Calculated properties

Y3ZnIn2Al3 (P-62m) / SevenNet-l3i5 (machine-learned potential) / volume per atom: 22.4 Å^3/atom
BaPdZn₂Ge (No. 44), under 2 GPa pressure / BEEF-vdW / volume per atom: 21.8 Å^3/atom
Cu₂AlInSe₄ (No. 82) / DFT-PBEsol / volume per atom: 22.7 Å^3/atom
chalcopyrite CdSnSb₂, +2.4% (100) biaxial strain / SG4 / volume per atom: 34.7 Å^3/atom
InCdBiCl₆ (No. 149) / r²SCAN+SOC / volume per atom: 31.9 Å^3/atom
Cu2SnTe3 (Imm2), +1.6% biaxial strain in the (001) plane / HSE12s / volume per atom: 29.6 Å^3/atom
Zr₂SiGe (No. 31) / DFT (r2SCAN) / volume per atom: 18.2 Å^3/atom
SiGeS2Se2 (P21) / DFT (LDA) / volume per atom: 23.9 Å^3/atom